DFT results

formula & space group & system & theory & result \\
\hline
orthorhombic TiO$_2$ (titanium dioxide) & Pna2$_1$ & -1% [010] uniaxial strain & GFN1-xTB (tight binding) & strain energy 0.215 meV/atom; uniaxial stress (+ tensile, − compressive) -0.317 GPa \\
tetragonal LiIn$_2$SbTe$_2$ & I$\bar{4}$m2 & (110) biaxial strain, ε = +1.5% & PBEsol+D3(BJ) & strain energy 1.359 meV/atom; mean in-plane normal stress in the tension-positive convention 0.540 GPa \\
monoclinic HgTl$_2$PbBr$_4$ & C2/m & (010) biaxial strain, ε = -2.25% & r2SCAN meta-GGA & strain energy 2.675 meV/atom; mean in-plane normal stress in the tension-positive convention -0.561 GPa \\
SrCaO2 & R-3m & -4.5% biaxial strain in the (11-20) plane, other dimensions held & rigid-ion Morse (force field) & strain energy 50.06 meV/atom; mean in-plane normal stress in the tension-positive convention -13.23 GPa \\
LiNbO3-type zinc metagermanate & R3c & strained +1.8% in shear between [1$\bar{1}$00] and [11$\bar{2}$0] & rigid-ion Morse (force field) & strain energy 1.259 meV/atom; τ 2.366 GPa \\
rhombohedral Cs$_3$TlF$_4$ & R3m & (0001) biaxial strain, ε = -2% & DFT (PBEsol) & strain energy 2.094 meV/atom; mean in-plane normal stress in the tension-positive convention -0.660 GPa \\
BaAl2O4 & P6322 & +3% uniaxial strain along [0001] & MACE-MPA-0 (machine-learned potential) & strain energy 7.332 meV/atom; uniaxial stress (+ tensile, − compressive) 5.011 GPa \\
trigonal HgGeS & P3m1 & (0001) in-plane biaxial strain of +2.4%, no out-of-plane cell relaxation & optB86b-vdW & strain energy 5.484 meV/atom; mean in-plane normal stress in the tension-positive convention 1.408 GPa \\